| Formula | Space group | Theory | Average QTAIM atomic volume of Ba [Å3] | Average QTAIM atomic volume of Y [Å3] | Average QTAIM atomic volume of Ga [Å3] |
|---|---|---|---|---|---|
| BaY2Ga6 | No. 191 | r2SCAN | 25.1 | 18.6 | 24.6 |